At the r²SCAN level, the Zr$_{W}$ defect in scheelite-type BaWO$_{4}$ (1 in 8) shows a substitution energy E$_{sub}$ of 3.24 eV.
At the r²SCAN level, the Al$_{Sn}$ defect in MoSn$_{2}$ [I4/mcm] (1 in 16) shows a substitution energy E$_{sub}$ of 0.19 eV.
At the AM05 level, the K$_{La}$ defect in Mg$_{9}$LaY$_{2}$ [R-3m] (1 in 4) (remark: doubtful: it includes the strain energy of another functional's geometry) shows a substitution energy E$_{sub}$ of 1.15 eV.
At the r2SCAN+SOC level, Pb substituting for Ta (site 2 of 3) in ZrTaC2 [P3m1] (1 in 9) (remark: doubtful: it includes the strain energy of another functional's geometry) shows a substitution energy E$_{sub}$ of 7.96 eV.
According to PET-MAD-S 1.6 (machine-learned potential), the Ge$_{Bi}$ defect (site 2 of 2) in rhombohedral BaBiO$_{3}$ (1 in 6) has a substitution energy E$_{sub}$ of -1.38 eV.
At the GGA-PBEsol level, tantalum-site vanadium in TaFe [Pm-3m] (1 in 16) shows a substitution energy E$_{sub}$ of 0.28 eV.
At the GGA-PBEsol level, the Cd$_{Au}$ defect (site 2 of 2) in Tl$_{2}$Au$_{4}$S$_{3}$ [Pmmn] (1 in 16) shows a substitution energy E$_{sub}$ of 0.35 eV.
At the SCAN level, the Au$_{Zn}$ defect in ZnGeO$_{3}$ ilmenite (1 in 8) (remark: doubtful: it includes the strain energy of another functional's geometry) shows a substitution energy E$_{sub}$ of 5.51 eV.
At the GGA-PBEsol level, the F$_{O}$ defect in Zr$_{4}$C$_{3}$O [Cmmm] (1 in 4) shows a substitution energy E$_{sub}$ of 1.35 eV.
According to HSE, the Cu$_{Mg}$ defect in MgV$_{2}$O$_{6}$ [C2/c] (1 in 4) (remark: doubtful: it includes the strain energy of another functional's geometry) has a substitution energy E$_{sub}$ of 4.88 eV.
At the vdW-DF-C09 level, the Ba$_{Y}$ defect in YInSe$_{2}$ [R-3m] (1 in 7) (remark: doubtful: it includes the strain energy of another functional's geometry) shows a substitution energy E$_{sub}$ of 1.01 eV.
At the GGA-PBEsol level, In substituting for Al in Ca2MgAl3 [R-3m] (1 in 24) shows a substitution energy E$_{sub}$ of -0.23 eV.